PtCo2 (space group Fd-3m) (spins parallel) was studied in PBEsol+SOC, where its mean density of states in a window of roughly ±0.2 eV centred on E_F equals 1.410 states/eV per atom, its largest atomic spin magnetic moment equals 1.737 μB and its maximum on-site orbital magnetic moment (absolute value) equals 0.102 μB.
Within DFT (LDA), tetragonal LaCuCoP2 (space group I-4m2, tetragonal) is found to have an atomic volume of 15 Å³/atom.